First-principles data

Crystal & Space group & Method & Electronic DOS in a window of about ±0.2 eV centered on the Fermi energy [states/eV per atom] & Average v$_{F}$ [10⁵ m/s] \\
\hline
InAl2 & C2/m & rMS-RPBEl & 0.444 & 11.27 \\